non-crystalline In–Ga–Zn oxide with [In]:[Ga]:[Zn] = 1:2:1, O atom (bonded to 1 In, 1 Ga and 1 Zn; 3.73 Å from the defect) at interstitial H (charge +1; as a hydroxyl; nearest metals Ga at 2.4 Å, Ga at 2.4 Å, Zn at 2.4 Å, Ga at 2.7 Å and Zn at 2.8 Å) by r2SCAN (remark: not checked against measurements; a learned potential made the glass; without the cell's charged background, about 0.2 eV higher per unit of positive charge; with the core hole its sign may differ) → initial-state ΔBE(O 1s) vs. the O mean in the defect-free film 0.07 eV, change in the atom's initial-state O 1s binding energy on introducing the defect 0.04 eV
glassy InGaZnO4, O atom (bonded to 1 In and 2 Ga; 3.57 Å from the defect) at an O vacancy (charge +2; the missing O was bonded to 1 In, 1 Ga and 1 Zn; nearest metals Ga at 2.3 Å, In at 2.5 Å, Zn at 2.7 Å, Ga at 2.7 Å and Ga at 3.2 Å) by r2SCAN (remark: not checked against measurements; a learned potential made the glass; without the cell's charged background, about 0.2 eV higher per unit of positive charge; with the core hole its sign may differ) → initial-state ΔBE(O 1s) vs. the O mean in the defect-free film 0.45 eV, change in the atom's initial-state O 1s binding energy on introducing the defect 0.20 eV
amorphous Ga2O3, O atom (bonded to 3 Ga; 2.38 Å from the defect) at interstitial H (charge -1; as H on metal; nearest metals Ga at 1.5 Å, Ga at 2.9 Å, Ga at 2.9 Å, Ga at 3.0 Å and Ga at 3.0 Å) by r2SCAN (remark: not checked against measurements; a learned potential made the glass; usually not the lowest form at this charge; includes a lasting rearrangement of the glass; without the cell's charged background, about 0.2 eV higher per unit of positive charge; with the core hole its sign may differ) → initial-state ΔBE(O 1s) vs. the O mean in the defect-free film 0.08 eV, change in the atom's initial-state O 1s binding energy on introducing the defect 0.06 eV
non-crystalline In–Ga–Zn oxide with [In]:[Ga]:[Zn] = 1:3:2, O atom (bonded to 2 Ga and 1 Zn; 2.59 Å from the defect) at an O vacancy (charge +2; the missing O was bonded to 3 Ga; nearest metals Ga at 1.7 Å, Ga at 1.9 Å, Zn at 3.1 Å, Zn at 3.3 Å and Ga at 3.4 Å) by r2SCAN (remark: not checked against measurements; a learned potential made the glass; includes a lasting rearrangement of the glass; without the cell's charged background, about 0.2 eV higher per unit of positive charge; with the core hole its sign may differ) → initial-state ΔBE(O 1s) vs. the O mean in the defect-free film 0.15 eV, change in the atom's initial-state O 1s binding energy on introducing the defect 0.10 eV
amorphous Ga-Zn oxide (Ga:Zn = 5:1), O atom (bonded to 3 Ga and 1 Zn; 2.53 Å from the defect) at an O vacancy holding one H (charge +1; as H on metal; the missing O was bonded to 3 Ga; nearest metals Ga at 1.8 Å, Ga at 2.2 Å, Ga at 2.4 Å, Ga at 3.3 Å and Ga at 3.5 Å) by r2SCAN (remark: not checked against measurements; a learned potential made the glass; without the cell's charged background, about 0.2 eV higher per unit of positive charge; with the core hole its sign may differ) → initial-state ΔBE(O 1s) vs. the O mean in the defect-free film 0.53 eV, change in the atom's initial-state O 1s binding energy on introducing the defect 0.24 eV
glassy In2O3, O atom (bonded to 4 In; 3.02 Å from the defect) at interstitial H (charge -1; as H on metal; nearest metals In at 1.9 Å, In at 2.0 Å, In at 2.8 Å, In at 2.8 Å and In at 3.3 Å) by r2SCAN (remark: not checked against measurements; a learned potential made the glass; usually not the lowest form at this charge; without the cell's charged background, about 0.2 eV higher per unit of positive charge; with the core hole its sign may differ) → initial-state ΔBE(O 1s) vs. the O mean in the defect-free film 0.23 eV, change in the atom's initial-state O 1s binding energy on introducing the defect -0.17 eV
non-crystalline In–Ga–Zn oxide with [In]:[Ga]:[Zn] = 2:3:1, O atom (bonded to 3 Ga; 2.83 Å from the defect) at an O vacancy holding one H (charge -1; as H on metal; the missing O was bonded to 1 In, 2 Ga and 1 Zn; nearest metals Zn at 1.5 Å, Ga at 1.8 Å, Ga at 2.1 Å, Zn at 2.6 Å and In at 3.6 Å) by r2SCAN (remark: not checked against measurements; a learned potential made the glass; metals trap two of the electrons, and in HSE06 such forms are almost never as stable as charge +1; without the cell's charged background, about 0.2 eV higher per unit of positive charge; with the core hole its sign may differ) → initial-state ΔBE(O 1s) vs. the O mean in the defect-free film 0.49 eV, change in the atom's initial-state O 1s binding energy on introducing the defect 0.28 eV
non-crystalline In–Ga–Zn oxide with [In]:[Ga]:[Zn] = 1:1:2, O atom (bonded to 1 Ga and 2 Zn; 2.82 Å from the defect) at an O vacancy (charge +2; the missing O was bonded to 2 Ga and 1 Zn; nearest metals Zn at 1.9 Å, Ga at 2.2 Å, Zn at 2.5 Å, Zn at 2.6 Å and Ga at 2.9 Å) by r2SCAN (remark: not checked against measurements; a learned potential made the glass; includes a lasting rearrangement of the glass; without the cell's charged background, about 0.2 eV higher per unit of positive charge; with the core hole its sign may differ) → initial-state ΔBE(O 1s) vs. the O mean in the defect-free film 0.03 eV, change in the atom's initial-state O 1s binding energy on introducing the defect 0.11 eV
amorphous In-Ga-Zn oxide (In:Ga:Zn = 3:1:2), O atom (bonded to 3 In and 1 Zn; 3.42 Å from the defect) at an O vacancy (charge +2; the missing O was bonded to 2 In and 1 Ga; nearest metals In at 2.2 Å, In at 2.5 Å, Ga at 3.0 Å, Ga at 3.1 Å and In at 3.3 Å) by r2SCAN (remark: not checked against measurements; a learned potential made the glass; includes a lasting rearrangement of the glass; without the cell's charged background, about 0.2 eV higher per unit of positive charge; with the core hole its sign may differ) → initial-state ΔBE(O 1s) vs. the O mean in the defect-free film 0.12 eV, change in the atom's initial-state O 1s binding energy on introducing the defect 0.03 eV
non-crystalline In–Ga–Zn oxide with [In]:[Ga]:[Zn] = 2:1:2, O atom (bonded to 3 In; 3.11 Å from the defect) at interstitial H (charge -1; as H on metal; nearest metals In at 1.8 Å, Zn at 1.8 Å, In at 3.0 Å, Zn at 3.1 Å and Zn at 3.2 Å) by r2SCAN (remark: not checked against measurements; a learned potential made the glass; usually not the lowest form at this charge; without the cell's charged background, about 0.2 eV higher per unit of positive charge; with the core hole its sign may differ) → initial-state ΔBE(O 1s) vs. the O mean in the defect-free film -0.42 eV, change in the atom's initial-state O 1s binding energy on introducing the defect 0.28 eV
amorphous Ga-Zn oxide (Ga:Zn = 1:1), O atom (neighbours Ga at 1.81 Å (which has 4 O), Ga at 1.93 Å (5 O), Zn at 1.94 Å (4 O)), defect-free, quenched sample 2 by r2SCAN (remark: not checked against measurements; a learned potential made the glass) → initial-state ΔBE(O 1s) vs. the O mean in the defect-free film -0.39 eV
non-crystalline In–Ga–Zn oxide with [In]:[Ga]:[Zn] = 4:2:3, O atom (bonded to 1 In and 2 Ga; 3.86 Å from the defect) at interstitial H (charge +1; as a hydroxyl; nearest metals In at 2.6 Å, In at 2.7 Å, Zn at 2.9 Å, In at 3.2 Å and In at 3.3 Å) by r2SCAN (remark: not checked against measurements; a learned potential made the glass; without the cell's charged background, about 0.2 eV higher per unit of positive charge; with the core hole its sign may differ) → initial-state ΔBE(O 1s) vs. the O mean in the defect-free film 0.85 eV, change in the atom's initial-state O 1s binding energy on introducing the defect 0.05 eV
amorphous In-Ga-Zn oxide (In:Ga:Zn = 4:1:1), O atom (neighbours Zn at 1.93 Å (which has 4 O), Zn at 1.94 Å (4 O), In at 2.08 Å (5 O), In at 2.37 Å (6 O)), defect-free, quenched sample 1 by r2SCAN (remark: not checked against measurements; a learned potential made the glass) → initial-state ΔBE(O 1s) vs. the O mean in the defect-free film 0.13 eV
non-crystalline In–Ga–Zn oxide with [In]:[Ga]:[Zn] = 10:1:1, O atom (bonded to 3 In and 1 Zn; 3.08 Å from the defect) at an O vacancy (charge 0; the missing O was bonded to 3 In; nearest metals In at 1.3 Å, In at 1.9 Å, In at 2.5 Å, In at 3.6 Å and In at 3.6 Å) by r2SCAN (remark: not checked against measurements; a learned potential made the glass; includes a lasting rearrangement of the glass; with the core hole its sign may differ) → initial-state ΔBE(O 1s) vs. the O mean in the defect-free film 0.46 eV, change in the atom's initial-state O 1s binding energy on introducing the defect 0.25 eV
indium gallium oxide (amorphous, 3 In per 1 Ga), O atom (bonded to 3 In; 2.96 Å from the defect) at an O vacancy (charge 0; the missing O was bonded to 4 In; nearest metals In at 1.9 Å, In at 2.1 Å, In at 2.3 Å, In at 3.0 Å and Ga at 3.2 Å) by r2SCAN (remark: not checked against measurements; a learned potential made the glass; it may ionize in a larger cell; with the core hole its sign may differ) → initial-state ΔBE(O 1s) vs. the O mean in the defect-free film -0.34 eV, change in the atom's initial-state O 1s binding energy on introducing the defect -0.05 eV
non-crystalline In–Ga–Zn oxide with [In]:[Ga]:[Zn] = 3:2:1, O atom (bonded to 3 In and 1 Ga; 2.78 Å from the defect) at an O vacancy holding one H (charge -1; as H on metal; the missing O was bonded to 3 In and 1 Ga; nearest metals Ga at 1.6 Å, In at 1.7 Å, In at 2.3 Å, In at 2.5 Å and Ga at 3.7 Å) by r2SCAN (remark: not checked against measurements; a learned potential made the glass; it may ionize in a larger cell; metals trap two of the electrons, and in HSE06 such forms are almost never as stable as charge +1; without the cell's charged background, about 0.2 eV higher per unit of positive charge; with the core hole its sign may differ) → initial-state ΔBE(O 1s) vs. the O mean in the defect-free film -0.46 eV, change in the atom's initial-state O 1s binding energy on introducing the defect -0.22 eV